DFT results

At the DFT (PBE) level, a free-standing 2D crystal of rhombohedral Hf2ZrS6 (R-3, rhombohedral) (2 layers) shows a conduction band minimum below the vacuum level of 5.3 eV.
According to DFT-LDA, a V_{C}× center (site 1 of 8) in rhombohedral SiC4 (R3m, rhombohedral) (40-atom cell) (remark: doubtful) has a total spin moment ms of the cell of 0.125 Bohr magnetons and a maximum local spin moment of 0.030 Bohr magnetons.
At the DFT (PBE) level, L11 PtCu (R-3m) shows a density of states within about 0.2 eV of the Fermi energy of 0.441 states/eV per atom and an average Fermi velocity of 7.246 10⁵ m/s.
According to mBJ, monoclinic In3Ga3As2PSb3 (Pm, monoclinic) has a directionally averaged hole effective mass (harmonic mean) of 0.112 m_e.
At the DFT (PBE) level, an O_{i}× center in hexagonal lithium borocarbide (P63/mmc, hexagonal) (54-atom cell, from the pure elements) shows a defect formation enthalpy ΔHf of -0.2 eV.
At the r²SCAN+rVV10 level, a Ga_{Si} center in monoclinic Hf2Zr2Si4Se3S (Cm, monoclinic) (1 in 16) (remark: doubtful: it includes the strain energy of another functional's geometry) shows a substitution energy of 0.7 eV.
At the DFT (PBE) level, tetragonal HfZrSiGeO8 (I-4, tetragonal) (remark: doubtful) shows a directionally averaged hole effective mass (harmonic mean) of 1.516 m_e.
According to r2SCAN meta-GGA, a neutral Te vacancy (site 5 of 7) in Ge2Sb4SeTe7 (P1) (28-atom cell, from the pure elements) (remark: doubtful: it includes the strain energy of another functional's geometry) has a defect formation enthalpy ΔHf of 1.3 eV.
At the PBE+D3(BJ) level, a sheet of Sb2S3 (R-3m) (3 layers) shows an E_vac − E_VBM of 5.5 eV.
According to DFT (PBE), monoclinic AlIn2GaN4 (Pm, monoclinic) has a polycrystalline shear wave velocity of 3.511 km s⁻¹ and a Debye temperature from elastic wave velocities of 488.7 K.
At the DFT (PBE) level, TiVO4 (Cmmm) shows a cell parameter a of 6.528 angstrom, a cell parameter along the b axis of 6.587 angstrom, a c-axis lattice parameter of 2.912 angstrom, a density of 4.319 g/cm³, an average nearest-neighbor distance of 1.940 angstrom and a minimum interatomic distance of 1.933 angstrom.
According to r2SCAN meta-GGA, a Cu_{i}× center in cubic cadmium(II) oxide (Fm-3m, cubic) (32-atom cell) has a density of states within about 0.4 eV of the Fermi energy of 0.036 states/eV per atom.
According to r²SCAN+rVV10, a free-standing 2D crystal of orthorhombic PbSnO2 (Pmma, orthorhombic) (2 layers) has a calculated band gap Eg of 1.6 eV.
According to DFT (PBE), tetragonal TiW3Cu4 (I4mm, tetragonal) has a density of states within about 0.4 eV of the Fermi energy of 0.816 states/eV per atom and a formation energy referenced to the P4/nmm phases of TiCu and WCu of 27.09 meV atom⁻¹.
According to rev-vdW-DF2, monoclinic SnPtS2Se2 (Pm, monoclinic) has a volume per atom of 22 A^3/atom.
According to DFT (PBE), the (1 1 0) surface of tetragonal TiTaC2 (P4/mmm, tetragonal) (13.3 Å film) has a surface energy per unit area of 1.5 J/m².
According to vdW-DF-C09, a V_{F}× center in cubic aluminum trifluoride (Pm-3m, cubic) (32-atom cell, Al-rich) has a defect formation enthalpy ΔHf of 2.2 eV.
According to DFT (PBEsol), the (1 1 0) surface of zinc-blende SiGe (9.8 Å film, hydrogen-capped) has an E_vac − E_VBM of 4.5 eV.
At the Stillinger-Weber (force field) level, trigonal Cd6SeS2Te3 (P31m, trigonal) shows a volume per atom of 30 A^3/atom.
At the PET-OMat-S (machine-learned potential) level, the (1 0 0) surface of orthorhombic ZrNiGe2 (Pmn21, orthorhombic) (5.9 Å film) shows a surface energy per unit area of 1.2 J/m².
At the PBE+D3 level, a free-standing 2D crystal of trigonal ZnI2O6 (P3, trigonal) (1 layer) (remark: doubtful) shows an E_vac − E_VBM of 5.2 eV.
At the DFT (PBEsol) level, B substituting for N (site 1 of 2) in Hf4CN3 (R-3m) (16.7% B) shows a cell parameter a of 3.223 angstrom, a c-axis lattice parameter of 31.57 angstrom, a mean dopant-site bond length (CN = 6) of 2.328 angstrom and a relative variation of the volume per atom of 2.420 %.
At the DFT (PBEsol) level, HfTi3 (Imm2) (remark: doubtful: it includes the strain energy of another functional's geometry) shows a heat of formation of 0.0 eV per atom.
According to HSE06@PBE, a free-standing 2D crystal of triclinic PdPtSe2S2 (P-1, triclinic) (2 layers) has an E_vac − E_VBM of 5.9 eV.